Simulation summary

[hybrid DFT (HSE06)] Ca2VN3 [C2/c]: mean distance from the V site to its 5 nearest neighbours = 1.976 Å